## AlO(NO3) (space group Cmcm)
r²SCAN+rVV10 results
mass per unit volume: 3.03 g/cm³
energy relative to the most stable decomposition products: 87 meV/atom
cohesive energy: 4.76 eV atom⁻¹

## SrWBS5 (space group P2_1/c)
DFT-r2SCAN results
mass per unit volume: 3.76 g/cm³
energy relative to the most stable decomposition products: 79 meV/atom
cohesive energy: 4.90 eV atom⁻¹

## copper vanadium oxide Cu2VO3 (space group P-62c)
r²SCAN+U results
mass per unit volume: 5.58 g/cm³
energy relative to the most stable decomposition products: 18 meV/atom

## yttrium germanide Y2Ge (space group P-3m1)
DFT-r2SCAN results
mass per unit volume: 4.37 g/cm³
energy relative to the most stable decomposition products: 300 meV/atom
cohesive energy: 4.56 eV atom⁻¹
D(E_F): 0.58 per eV per atom

## ordered NiHf0.5Zr0.5S3 (space group P312)
DFT-r2SCAN results
mass per unit volume: 5.09 g/cm³
energy relative to the most stable decomposition products: 85 meV/atom
cohesive energy: 5.10 eV atom⁻¹

## niobium manganese silicide NbMnSi (space group F-43m)
DFT-r2SCAN results
mass per unit volume: 6.00 g/cm³
cohesive energy: 4.84 eV atom⁻¹
D(E_F): 0.573 per eV per atom

## HfTi2O5 (space group P21)
r²SCAN+U results
mass per unit volume: 5.76 g/cm³
energy relative to the most stable decomposition products: 29 meV/atom

## platinum tungsten oxide Pt2WO5 (space group P1)
DFT-r2SCAN results
mass per unit volume: 10.15 g/cm³
energy relative to the most stable decomposition products: 94 meV/atom
cohesive energy: 5.51 eV atom⁻¹
D(E_F): 0.24 per eV per atom

## gallium tantalum oxide Ga2TaO5 (space group P1)
DFT-r2SCAN results
mass per unit volume: 7.07 g/cm³
energy relative to the most stable decomposition products: 24 meV/atom
cohesive energy: 5.91 eV atom⁻¹

## terbium titanium vanadium nitride TbTiVN4 (space group P2_12_12_1)
DFT-r2SCAN results
mass per unit volume: 5.69 g/cm³

## intermetallic LaV2Ag (space group Cmcm)
DFT-r2SCAN results
mass per unit volume: 6.79 g/cm³
energy relative to the most stable decomposition products: 60 meV/atom
cohesive energy: 4.11 eV atom⁻¹
D(E_F): 0.98 per eV per atom

## CuRh2O4 (space group Pnma)
r²SCAN+U results
mass per unit volume: 7.42 g/cm³
energy relative to the most stable decomposition products: 11 meV/atom

## copper tin oxide Cu4SnO4 (space group P2/c)
r²SCAN+rVV10 results
mass per unit volume: 6.26 g/cm³
energy relative to the most stable decomposition products: 125 meV/atom
cohesive energy: 4.37 eV atom⁻¹

## Sn4Ge11O8 (space group P1), no spin
r²SCAN+rVV10 results
mass per unit volume: 6.18 g/cm³
cohesive energy: 4.31 eV atom⁻¹
D(E_F): 0.202 per eV per atom

## CaTi2C14S4 (space group P-1)
DFT-r2SCAN results
mass per unit volume: 2.57 g/cm³
energy relative to the most stable decomposition products: 55 meV/atom
cohesive energy: 6.75 eV atom⁻¹
D(E_F): 0.07 per eV per atom

## aluminum niobium oxide Al2NbO5 (space group P-1), spin polarization neglected
DFT-r2SCAN results
mass per unit volume: 4.70 g/cm³
cohesive energy: 6.42 eV atom⁻¹

## HP-clinoenstatite MgSiO3
DFT-r2SCAN results
mass per unit volume: 3.30 g/cm³
energy relative to the most stable decomposition products: 9 meV/atom
cohesive energy: 6.04 eV atom⁻¹
experimental value: MgSiO3 (phase not stated): density = 3.19 g/cm³ (monoclinic)

## intermetallic Zr2Ir3Pt3 (space group Pmmm)
DFT-PBEsol results
mass per unit volume: 17.98 g/cm³
energy relative to the most stable decomposition products: 11 meV/atom
D(E_F): 0.48 per eV per atom

## strontium manganese fluoride SrMnF6 (space group R-3)
r²SCAN+U results
mass per unit volume: 3.67 g/cm³
energy relative to the most stable decomposition products: 30 meV/atom
experimental value: SrMnF6 (BaGeF6 type, R-3m): density = 4.43 g/cm³ (powder, X-ray density)

## TiTaB4 (space group P6/mmm)
DFT-r2SCAN results
mass per unit volume: 8.56 g/cm³
energy relative to the most stable decomposition products: 11 meV/atom
cohesive energy: 7.16 eV atom⁻¹
D(E_F): 0.22 per eV per atom

## Zr2OSe3 (space group P-3m1)
r²SCAN+rVV10 results
mass per unit volume: 5.55 g/cm³
energy relative to the most stable decomposition products: 25 meV/atom
cohesive energy: 5.92 eV atom⁻¹

## platinum germanide Pt4Ge5 (space group Cmc2_1)
DFT-r2SCAN results
mass per unit volume: 12.38 g/cm³
energy relative to the most stable decomposition products: 64 meV/atom
cohesive energy: 5.05 eV atom⁻¹
D(E_F): 0.26 per eV per atom

## strontium titanium vanadium nitride Sr4Ti3VN8 (space group P4mm)
DFT-r2SCAN results
mass per unit volume: 4.76 g/cm³
energy relative to the most stable decomposition products: 31 meV/atom
cohesive energy: 5.54 eV atom⁻¹

## Mn4Al2B4O12Te (space group I-42m)
r²SCAN+U results
mass per unit volume: 3.81 g/cm³
energy relative to the most stable decomposition products: 9 meV/atom